formula, space group, method, remark, net magnetic moment μ [Bohr magnetons per atom]
RuMnSr2O6, P4/m, r²SCAN, -, 0.10
Sn3MnLi2O8, P2_1/c, r²SCAN+U, -, 0.00
Cl4O3, P-1, r²SCAN+D4, -, 0.00
BaPbC2O6, R3m, r²SCAN+rVV10, -, 0.00
CaGeN2, R-3m, GGA-PBE, -, 0.00
GaZnCu3Ca3, Cmc2_1, GGA-PBE, -, 0.00
NaSb, I4_1/acd, HSE06, -, 0.00
ZrCu2F6, P-31m, HSE06+D3, -, 0.00
MnTiB2O6, R-3, r²SCAN+U, the magnetic order is undecided, 0.00
ReHfNaH6, F-43m, r²SCAN, -, 0.00
CrAt3, R-3, r²SCAN+rVV10, -, 0.75
GaHgCuI6, C2, r²SCAN+rVV10, -, 0.00
In2EuLi2Ge2, R-3m, r²SCAN+rVV10, the magnetic order is undecided, 0.00
Y3Rh8B6, Fmmm, r²SCAN, -, 0.00
GaPtIrUSi, P4/nmm, r²SCAN, -, 0.00
LiScAuSi2, I-4m2, r²SCAN, -, 0.00
Ta2NaRbO6, R3m, r²SCAN, -, 0.00
CsNbN2, Fd-3m, r²SCAN+rVV10, -, 0.00
CrLiBr3, R3c, r²SCAN+rVV10, -, 0.80
ScLaSb2, R-3m, r²SCAN, -, 0.00
PtLuAs, P6_3/mmc, r²SCAN, -, 0.00
Fe4Ac3LaO12, P4_2/mmc, r²SCAN+U, -, 0.00
TaFe2Te4, P-42m, r²SCAN, -, 0.00
Mn2CaN2, P-3m1, r²SCAN, -, 0.00
Mn2SbO6, P4_2/mnm, r²SCAN, -, 0.78
ScMnCsTe3, Cmcm, r²SCAN+rVV10, -, 0.00
Ta4FeCoO12, Cmmm, r²SCAN+U, -, 0.39
BaCdPb, Pnma, GGA-PBE, -, 0.00
CoBaS2, Cmcm, r²SCAN, -, 0.00
Ti2CuRb2F12, C2/m, r²SCAN+U, the magnetic order is undecided, 0.06
ThUTe, P4mm, r²SCAN+rVV10, -, 0.01
MgB2C2, Cmce, r²SCAN, -, 0.00